Calculated properties

Crystal, Space group, Case, Functional, Remark, Result
GaP (gallium phosphide), No. 216, "Cd substituting for Ga at the (110) antiphase boundary, after sliding sideways from the ideal structure, charge -1, relative to its site in the bulk", PBEsol on rescaled r²SCAN geometries (VASP), not checked against measurements; the reference site may not be converged, "site energy (0.9 Å from the fault's middle, beside 3 P and 1 Ga) 0.179 eV; site energy (2.9 Å from the fault's middle, beside 4 P) -0.151 eV"
W, No. 229, "in tension along [111], other stresses relaxed", RPBE, -, true tensile stress (at 15% tensile strain) 30.6 GPa; true tensile stress (at 17.5% tensile strain) 33.6 GPa; true tensile stress (at 20% tensile strain) 35.9 GPa; true tensile stress (at 22.5% tensile strain) 37.5 GPa; true tensile stress (at 25% tensile strain) 38.2 GPa; true tensile stress (at 27.5% tensile strain) 37.1 GPa